Calculated properties

CClN (#59) was studied in rev-vdW-DF2, where its theoretical bandgap equals 5.56 eV.
In6GaAs7 (R3) (on the lattice of In6GaP7) was studied in mBJ, where its theoretical bandgap equals 1.23 eV.
VZrHfTe$_{6}$ (#8) (ferromagnetic (001) planes stacked antiferromagnetically) was studied in HSEsol, where its theoretical bandgap equals 0.00 eV.
Within LDA, carbon disulfide (#64) ((001) in-plane biaxial strain of -2.4%) (remark: doubtful: it relaxed to a cell whose proportions differ from the given one's by over 8%) is found to have a theoretical bandgap of 2.12 eV.
Within HSEsol, CuPt$_{5}$ (#189) ([0001]–[1$\bar{1}$00] shear strain: +1.8%) is found to have a theoretical bandgap of 0.00 eV.
MoPbSe$_{3}$Te (#6) was studied in HSE06, where its theoretical bandgap equals 0.00 eV.
Within HSE06+D3, C$_{6}$H$_{4}$Se$_{4}$ (#14) (in the unit cell of C$_{6}$H$_{4}$S$_{4}$) is found to have a theoretical bandgap of 1.77 eV.
Within HSE06, Ga$_{2}$ZnCu (#63) ((010) in-plane biaxial strain of -3%) is found to have a theoretical bandgap of 0.00 eV.
Experiment gives unstrained Cu2CdSnSe4 (tetragonal, I-42m) a band gap of 0.96 eV. stannite Cu2CdSnSe4 (I-42m) (-1% uniaxial strain along [100]) was studied in HSE06, where its theoretical bandgap equals 0.64 eV.
Within HSE06, YbNaCs$_{2}$F$_{6}$ (#225) (remark: doubtful: two programs disagree under PBEsol; 4f levels left out) is found to have a theoretical bandgap of 9.16 eV.
Within HSE06, CdLi$_{2}$SiTe$_{4}$ (#1) is found to have a theoretical bandgap of 1.60 eV.
Within HSE06, Sc3ZnN (Cmcm) is found to have a theoretical bandgap of 0.00 eV.